Computed values

With optB88-vdW//r2SCAN+rVV10, we obtain for the reaction NH2* + MeSO3H → O3SMe* + NH3 (MeSO3H = methanesulfonic acid) on a-Si3N4 surface bearing 4.3 NH2 groups and 4.3 NH groups per nm² (slab cell with a surface area of 1.16 nm²) (remark: r2SCAN+rVV10 missed its lab check on barriers; its edge-sharing tetrahedra may be unusually reactive; one patch of a glass that a learned potential made; the slab has a lower form) an energy barrier with respect to the adsorbed state of 0.44 eV, an apparent barrier (transition state vs. separated reactants) of -0.65 eV and a maximum barrier from a local minimum on the reaction path of 0.59 eV.

Calculations on the gas-phase DI process e⁻ + SnO(OH) → 2e⁻ + SnO⁺ + OH with CCSD(T)//ωB97X-D3(BJ) (remark: not checked against measurements) yield a 0 K thermochemical limit for the reaction of 11.53 eV.

With GGA-PBEsol, we obtain for β-lithium aluminide (Fd-3m) (remark: not checked against measurements) a squared intraband plasma frequency in energy units, ħ²ω_p² of 9.35 eV².

Calculations on neutral Si–N hydrolysis of Si(OH)2F-NHSiH3 (Si3N4 cluster model) in water (associative reaction in pure water with 3 more waters included explicitly) with ωB97M-V/SMD//B3LYP-D4 (remark: this method missed its lab check; the change with temperature is unreliable; ωB97M-V's Si-N barriers are far below those from measured etch rates) yield an activation free energy at 80 °C (largest rise from the reactants or any earlier minimum) of 70.4 kJ/mol, a decadic logarithm of the Eyring–Polanyi rate per bond in s⁻¹ at 80 °C in neat water of 2.5, an activation free energy at 160 °C (largest rise from the reactants or any earlier minimum) of 86.4 kJ/mol and a decadic logarithm of the Eyring–Polanyi rate per bond in s⁻¹ at 160 °C in neat water of 2.5.